Calculated properties

compound & space group & case & experimental value & method & remark & calculated band gap [eV] \\
\hline
NiTi martensite & - & (001) slab, 13.9-Å-thick slab & bulk NiTi (martensite, P21/m): band gap 0 eV (metallic, no gap) & r2SCAN+rVV10 & - & 0.00 \\
Zr2NbCN2 & I4/mmm & (110) surface, 9.0 Å film & - & HSE06 hybrid DFT & - & 0.00 \\
TiMnRuSn & F-43m & (110) surface, 4.3 Å film & - & PBEsol+SOC & doubtful & 0.00 \\
In2IrSr & - & (001) thin film, thickness of about 8 Å, with substitution of the outermost In by Cd & - & HSEsol & - & 0.00 \\
Mo2Nb3W & #65 & (100) slab, 6.8-Å-thick slab & - & r2SCAN+SOC & - & 0.00 \\
Ni5Ga4Al & P4/mmm & (110) surface, 6.1 Å film & - & HSEsol & - & 0.00 \\
SrZrO3 & C2/c & (010) surface, 10.0 Å film & - & HSE12 & - & 4.55 \\
TlPO3 & P21/c & (001) surface, 18.1 Å film & - & HSE12s & - & 5.25 \\
Ag3F2Se & #71 & (010) slab, 10.3-Å-thick slab & - & HSE06 hybrid DFT & - & 0.00 \\
Ca2AlF8 & C2/m & (100) surface, 13.1 Å film & - & HISS & - & 0.00 \\
FOV & #92 & (001) slab, 7.6-Å-thick slab & - & HSE06 hybrid DFT & - & 2.14 \\
Al4PdSi & #141 & (110) slab, 4.2-Å-thick slab & - & DFT (PBEsol) & - & 0.00 \\
GeC & P-6m2 & (11-20) surface, 6.4 Å film & - & r2SCAN+D3(BJ) & - & 0.00 \\
InLaOSe2 & #129 & (101) slab, 7.8-Å-thick slab & - & HSEsol & - & 2.23 \\
AlAs2In3Sb2 & #38 & - & - & B3PW91 & doubtful: the run may have ended in a false, metastable or unconverged electronic or spin state & 0.31 \\
Pd5Te & #65 & (010) slab, 11.5-Å-thick slab & bulk Pd5Te (phase not stated): band gap 0 eV (a metal, no gap) & HSE06 hybrid DFT & - & 0.00 \\
Bi2InPd6 & #189 & (10-10) slab, 19.5-Å-thick slab & - & HSE06 hybrid DFT & - & 0.00 \\
CNP2Ti4 & #164 & (11-20) slab, 6.3-Å-thick slab & - & HSE06 hybrid DFT & - & 0.00 \\
LaSnO & P4/nmm & (100) surface, 4.0 Å film & - & DFT-LDA & - & 0.00 \\
γ-MnO2 & #12 & (001) slab, 10.5-Å-thick slab & bulk MnO2 (β): band gap 0.26 eV (thermal gap from intrinsic conduction, intrinsic conductivity vs temperature) & HSE06 hybrid DFT & not the ground state & 1.64 \\
La3Zn2 & #139 & (101) slab, 11.0-Å-thick slab & - & HISS & - & 0.00 \\
Nb3Si2 & P4/mbm & (100) surface, 16.8 Å film & - & r2SCAN meta-GGA & - & 0.00 \\
Ag3Au8 & #12 & - & - & HISS & - & 0.00 \\
Sr2PtH6 & Cmce & - & - & WC & - & 1.28 \\
HfPtS6Sn & #149 & ultrathin sheet, layer count 4 & - & DFT-LDA & doubtful: the cell may not be fully relaxed & 1.24 \\
CdSn3Te4 & #65 & - & CdSn3Te4 (rock salt, Fm-3m): optical gap 0.8 eV (film, direct, optical transmittance) & r2SCAN meta-GGA & - & 0.00 \\
Ba4InMg & #123 & (110) slab, 6.0-Å-thick slab & - & HSE06 hybrid DFT & - & 0.00 \\
CaNiSrZn & #160 & (11-20) slab, 6.3-Å-thick slab & - & HISS & - & 0.00 \\
CaGa4 & #12 & (010) slab, 9.1-Å-thick slab & - & HSE06 hybrid DFT & - & 0.00 \\
Ag3TeSe4 & Pmn21 & (010) surface, 14.5 Å film & - & r2SCAN meta-GGA & - & 0.00 \\
Mg3Ru & #139 & (100) slab, 10.2-Å-thick slab & - & HISS & - & 0.00 \\
Se6TaZr2 & #12 & ultrathin sheet, thickness 1 layer & - & HSE06+D3(BJ) & - & 0.00 \\